First-principles data

compound & space group & functional & remark & result \\
\hline
Rb$_{3}$CeAc$_{2}$Te$_{6}$ & C2/m, No. 12 & r²SCAN+rVV10 shifted to the HSE06 gap & - & RI (λ = 589 nm, ⊥ ab plane) 2.18; refractive index at 589 nm for light polarized along b 2.31; refractive index along the a axis at 589 nm 2.31 \\
Ba$_{2}$LaS$_{3}$ & P-3m1, No. 164 & r²SCAN+rVV10 & - & imaginary dielectric function ε$_{2}$ (interband only) at 0.5 eV 25; imaginary dielectric function ε$_{2}$ (interband only) at 0.75 eV 9.7; imaginary dielectric function ε$_{2}$ (interband only) at 1 eV 2.8; imaginary dielectric function ε$_{2}$ (interband only) at 1.25 eV 1.2; imaginary dielectric function ε$_{2}$ (interband only) at 1.5 eV 0.67; imaginary dielectric function ε$_{2}$ (interband only) at 2 eV 1.8 \\
ZnCrPuO$_{6}$ & P-31c, No. 163 & HSE & - & calculated energy gap 1.72 eV \\
Sr$_{2}$Pt$_{5}$Cu$_{5}$ & Pmmm, No. 47 & r²SCAN & - & real relative permittivity (n² − k²) at 633 nm -4.1; optical dielectric constant (imaginary part, 633 nm) 27 \\
Pb$_{2}$MnPuO$_{6}$ & C2/m, No. 12 & r²SCAN+U & - & average Bader volume per Pb atom 20.7 Å3; average Bader volume per Mn atom 8.3 Å3; average Bader volume per Pu atom 15.1 Å3; average Bader volume per O atom 13.0 Å3 \\
PdRhF$_{6}$ & P2$_{1}$/c, No. 14 & r²SCAN & - & hole effective mass perpendicular to the ab plane 3.6 m_e; hole mass along the b-axis 7.1 m_e; m*$_{h}$,a 9.1 m_e \\
Sc$_{5}$HfZn$_{4}$ & P4/mmm, No. 123 & r²SCAN & - & mean Bader effective charge Q$_{B}$ of Sc 1.39 e; mean Bader effective charge Q$_{B}$ of Hf -1.12 e; mean Bader effective charge Q$_{B}$ of Zn -1.45 e \\
Pb$_{2}$NiNpO$_{8}$ & Cmmm, No. 65 & r²SCAN+U & - & hull distance 47 meV per atom; crystal density 8.63 g/cm³ \\
YPdAuSn & F-43m, No. 216 & r²SCAN & - & imaginary dielectric function ε$_{2}$ (interband only) at 0.5 eV 34; imaginary dielectric function ε$_{2}$ (interband only) at 0.75 eV 44; imaginary dielectric function ε$_{2}$ (interband only) at 1 eV 32; imaginary dielectric function ε$_{2}$ (interband only) at 1.25 eV 36; imaginary dielectric function ε$_{2}$ (interband only) at 1.5 eV 36; imaginary dielectric function ε$_{2}$ (interband only) at 2 eV 8.1 \\
Cu$_{6}$Au$_{2}$Al & C2/m, No. 12 & r²SCAN & - & electronic density of states N(E$_{F}$) with SO coupling 0.26 per eV per atom \\
Na$_{5}$LuMo$_{4}$O$_{16}$ & I4$_{1}$/a, No. 88 & r²SCAN & - & electron occupation of the 5d subshell per lutetium atom 1.1; Lu 5d-band center vs. VBM (occupied states) -2.88 eV; electron occupation of the 4f subshell per lutetium atom 14; Lu 4f-band center vs. VBM (occupied states) -1.58 eV; electron occupation of the 4d subshell per molybdenum atom 3.4; Mo 4d-band center vs. VBM (occupied states) -3.65 eV \\
CaCrO(AsO$_{4}$) & C2/c, No. 15 & r²SCAN+U & elastically unstable & C11 183 GPa; C12 70.8 GPa; C13 54.0 GPa; C22 266 GPa; C23 83.1 GPa; C33 215 GPa \\